{"compound": "Tl₂MgNiAl₁₀F₃₆", "space_group": "P1̄", "method": "r2SCAN", "formation energy per atom [eV per atom]": -3.62}
{"compound": "lanthanum bismuth oxide (La₅Bi₂O₁₂)", "space_group": "C2/m", "method": "r2SCAN", "formation energy per atom [eV per atom]": -2.79}
{"compound": "Zr3SnO8", "space_group": "Pc", "method": "HSE06", "formation energy per atom [eV per atom]": -3.09}
{"compound": "Gd₂Te₂O₇", "space_group": "Fd3̄m", "method": "r2SCAN", "formation energy per atom [eV per atom]": -2.15}
{"compound": "BeZn₃Al₄Sb₄Te₄", "space_group": "R3m", "method": "r2SCAN+rVV10", "formation energy per atom [eV per atom]": -0.35}
{"compound": "lithium rhodium oxide (LiRhO₂)", "space_group": "I4₁/amd", "method": "r2SCAN", "formation energy per atom [eV per atom]": -1.32}
{"compound": "dolomite-type BaSn(BO₃)₂", "method": "HSE06", "formation energy per atom [eV per atom]": -2.48}
{"compound": "LiMgPtSn", "space_group": "F-43m", "method": "r2SCAN", "formation energy per atom [eV per atom]": -0.71}
{"compound": "PbNd₃Hf₃SbO₁₄", "space_group": "P3₁21", "method": "r2SCAN", "formation energy per atom [eV per atom]": -3.24}
{"compound": "Cs₃AsTe₃", "space_group": "P2₁3", "method": "r2SCAN", "formation energy per atom [eV per atom]": -0.93}
{"compound": "Zn₅Ga intermetallic", "space_group": "P6̄2m", "method": "PBEsol", "formation energy per atom [eV per atom]": 0.04}
{"compound": "Ba₂NiTeO₆", "space_group": "C2/m", "method": "r2SCAN+U", "formation energy per atom [eV per atom]": -2.20}
{"compound": "Zn₄Al₁₂GeN₂O₂₇", "space_group": "P1̄", "method": "r2SCAN+rVV10", "formation energy per atom [eV per atom]": -2.60}
{"compound": "lead hafnium selenide (PbHfSe₃)", "space_group": "Pnma", "method": "r2SCAN+rVV10", "formation energy per atom [eV per atom]": -1.18}
{"compound": "chromium iridium fluoride (CrIrF₆)", "space_group": "R3̄", "method": "r2SCAN+U", "formation energy per atom [eV per atom]": -2.29}
{"compound": "Ti8O5N3F8", "space_group": "P4/mmm", "method": "PBEsol", "formation energy per atom [eV per atom]": -2.88}
{"compound": "Li6SnGeSb6Te14", "space_group": "R3", "method": "r2SCAN", "formation energy per atom [eV per atom]": -0.46}
{"compound": "Mn2NH", "space_group": "I-42d", "method": "r2SCAN", "formation energy per atom [eV per atom]": -0.29}
{"compound": "LaSiSb", "space_group": "Cmcm", "method": "r2SCAN", "formation energy per atom [eV per atom]": -0.83}
{"compound": "Cs₂BaCdBi₂ intermetallic", "space_group": "Pmc2₁", "method": "r2SCAN+rVV10", "formation energy per atom [eV per atom]": -0.71}
{"compound": "Mg₂SnGeN₄", "space_group": "Pmn2₁", "method": "HSE06", "formation energy per atom [eV per atom]": -0.48}
{"compound": "yttrium thorium hydride (YTh₂H₆)", "space_group": "P6̄2m", "method": "r2SCAN", "formation energy per atom [eV per atom]": -0.44}
{"compound": "Al₂Ti₂GeO₉", "space_group": "C2/c", "method": "r2SCAN", "formation energy per atom [eV per atom]": -2.97}
{"compound": "tantalum rhenium silicide (TaReSi₄)", "space_group": "P4/mmm", "method": "r2SCAN", "formation energy per atom [eV per atom]": -0.34}
{"compound": "Ge (germanium)", "space_group": "P4₁2₁2", "method": "r2SCAN", "formation energy per atom [eV per atom]": 0.04}
{"compound": "C15 YFe2", "space_group": "Fd-3m", "method": "r2SCAN", "formation energy per atom [eV per atom]": 0.05}
{"compound": "zinc technetium oxide (ZnTcO₃)", "space_group": "Pca2₁", "method": "r2SCAN", "formation energy per atom [eV per atom]": -1.60}
{"compound": "strontium lanthanum oxide (SrLa₂O₄)", "space_group": "Fd3̄m", "method": "HSE06", "formation energy per atom [eV per atom]": -3.25}
{"compound": "CdSe (cadmium(II) selenide)", "space_group": "Pm3̄n", "measured": "CdSe (α, P63mc): formation enthalpy -147.7 kJ/mol (298.15 K, second-law evaluation, Knudsen effusion vapour pressure)", "method": "r2SCAN", "formation energy per atom [eV per atom]": -0.66}
{"compound": "sodium iridium boride (NaIrB)", "space_group": "P4/nmm", "method": "r2SCAN", "formation energy per atom [eV per atom]": -0.27}
{"compound": "Hf₂InC (hafnium indium carbide)", "space_group": "R3̄m", "method": "r2SCAN", "formation energy per atom [eV per atom]": -0.79}
{"compound": "Al₁₆SiSb₁₅", "space_group": "I4̄3m", "method": "r2SCAN", "formation energy per atom [eV per atom]": -0.23}